Compound & Case & Functional & Remark & Result \\
\hline
bare, unpassivated (001) surface of the C54 polymorph of TiSi$_{2}$ & surface Ti atom (bonded to 8 Si, and to O of the adsorbate; 0.1 Å above the adsorbate-free surface's top heavy atom; one of 2 alike) beside intact adsorbed MoO2Cl2, adsorbed at an areal density of 0.64/nm² & RPBE ΔSCF on r2SCAN+rVV10 geometries & its lab check passed, but had no case like this; the thin slab distorts; the surface is metastable, as it has a lower form; partly dissociated, with a bond stretched by over 18%; its calibration, in a metal, may not carry over; at best metastable, as a reacted form is lower & Ti 2p3/2 binding energy (referenced to the Fermi level, calibrated to one measured line) 454.15 eV \\
hcp Ru Σ7 (0001) twist grain boundary containing Co & 1 solute atom per 1.33 nm² & RPBE & the same calculation in r2SCAN missed its lab check & minimum segregation energy over all sites, relative to a substitutional site in bulk Ru (negative if bound) -0.21 eV \\
gas-phase ion-pair formation e⁻ + RhCp(py) → Rh(py)⁺ (rearranged) + Cp⁻ + e⁻ & py: pyridine & B2GP-PLYP-D3(BJ)//ωB97X-D3(BJ) & not checked against measurements & thermodynamic threshold (T = 0 K) 8.59 eV \\
the aqueous cleavage of the In-As bond of In(OH)2(H2O)-AsH2 (a cluster model of InAs) by HF & 3 further explicit waters, etchant at 1 mol/L, a path on which the metal first binds the new group & LC-ωPBE-D3(BJ)/SMD//B3LYP-D4 & this method missed its lab check; the metal has fewer neighbors than in many solids, so may react far more easily than its film; the metal may hold too few waters; ωB97M-V's barriers on metals are below measured ones & overall free-energy barrier ΔG‡ (25 °C, largest climb from the reactants or any earlier minimum, even an off-pathway one) 81.4 kJ mol⁻¹; log10(k$_{Eyring}$/s⁻¹) per bond at 25 °C with 1 mol/L etchant -1.5 \\
lone zirconium adatom on suspended monolayer 1H-MoS$_{2}$ with a molybdenum monovacancy & - & r2SCAN+rVV10 & this method missed its lab check & adsorption energy at the most stable site, relative to the isolated atom (positive = bound) 13.92 eV; adsorption energy at the most stable site relative to bulk Zr, negative if more stable than the bulk -7.96 eV; lowest-energy-site energy with respect to an adatom on the pristine monolayer -10.96 eV \\
neutral He atom interacting with a neutral Bi atom in vacuum & lowest-lying state found, rV(r)/(Z_1Z_2) in atomic units & scalar-relativistic r2SCAN & not checked against measurements & Coulomb screening factor for atoms 0.1 Å apart 0.420; Coulomb screening factor for atoms 0.125 Å apart 0.357; Coulomb screening factor for atoms 0.15 Å apart 0.305; Coulomb screening factor for atoms 0.2 Å apart 0.227; Coulomb screening factor for atoms 0.25 Å apart 0.176; Coulomb screening factor for atoms 0.3 Å apart 0.141 \\
hydroxylated β-Ga$_{2}$O$_{3}$(010) surface (5.8 terminal OH nm⁻², 5.8 bridging OH nm⁻²) & reaction O-H* + ZnCl2 → O-ZnCl* + HCl (first ligand exchange), 1.37 nm² slab cell & transition-state theory on r2SCAN+rVV10 & this method missed its lab check on barriers; a higher saddle may lie on the way; a lower path may exist; the saddle covers only a later part of the step & log10 of the rate constant in s⁻¹ from the start of the path at 100 °C -0.4; log10 of the rate constant in s⁻¹ from the start of the path at 200 °C 2.4; log10 of the rate constant in s⁻¹ from the start of the path at 300 °C 4.3; log10 of the rate constant in s⁻¹ from the start of the path at 400 °C 5.6 \\
the reaction CH3Cl* → CH3* + Cl* on Si-terminated NbSi2(10-12) & - & optB88-vdW//rev-vdW-DF2 & the same calculation in rev-vdW-DF2 missed its lab check & activation energy from the adsorbed reactant 0.63 eV; saddle-point energy with respect to the gaseous reactant 0.20 eV \\